Crystal	System	Method	Average surface energy of the two slab faces [J/m2]	Cleavage energy [meV/Å²]	Mean tensile surface stress averaged over in-plane directions [N/m]
3R-TaSe2(0001) surface	Se-terminated, with Ta beneath	r²SCAN+rVV10	0.19	23.4	0.0